Sn₂CaO₅(110) surface (space group P1̄), terminated by O over 2 O, from the bulk band edges
functional: r²SCAN
ionization potential: 6.99 eV

CdN₄H₁₂B₆O₁₀(100) surface (space group Fdd2), terminated by O (out of CdN₂O₂) over B (out of NH₃BO), O, B, half a layer of H, half a layer of O, half a layer of H, NH₃O (out of NH₃BO), HB, CdN₂O (out of CdN₂O₂) and HB, from the bulk band edges
functional: r2SCAN+rVV10
ionization potential: 7.41 eV

magnesium tetraborate (MgB₄O₇) (space group Cmcm), (210) surface plane, terminated by BO (out of B₃O₆) over BO, B₂O₅ (out of B₃O₆) and Mg, from the bulk band edges
functional: r²SCAN
ionization potential: 7.13 eV

MoGdO₄(101) surface (space group I4₁/amd), terminated by Gd over 2 O, from the bulk band edges
functional: HSE
ionization potential: 3.20 eV